Computed values

crystal, system, method, remark, "Cu 2p3/2 core-level binding energy (CLBE, Fermi-level reference, aligned to one measured peak) [eV]", Cu 2p3/2 core-level shift with respect to the substrate line [eV], initial-state part of BE(Cu 2p3/2) − BE(substrate Cu 2p3/2) [eV], final-state (screening) contribution to the Cu 2p3/2 binding energy shift from the substrate line [eV]
pristine copper (111) substrate, "surface Cu atom (bonded to 9 Cu, and to Cl of the adsorbate; 0.1 Å above the adsorbate-free surface's top heavy atom; one of 3 alike) beside the adsorbed product of the step AlCl3 → AlCl2* + Cl*, 1.14 nm⁻² coverage", r2SCAN ΔSCF on r2SCAN+rVV10 geometries, "its lab check passed, but had no case like this; the product may have lower forms", 932.55, -0.25, -0.36, 0.11